DFT results

tetragonal Al$_3$V (I4/mmm), D0_22 structure, 0.2 at.% excess V
functional: RPBE + dilute-defect thermodynamics
remark: the same calculation in r2SCAN missed its lab check on diffusion in compounds; uses lower magnetic states in which it wasn't relaxed
effective activation energy at 300 °C of diffusion by the V vacancy, formation plus migration (in the basal plane): 5.51 eV
effective activation energy at 300 °C of diffusion by the Al antisite-vacancy pair, formation plus migration (in the basal plane): 8.48 eV
effective activation energy at 300 °C of diffusion by the V antisite-vacancy pair, formation plus migration (in the basal plane): 2.15 eV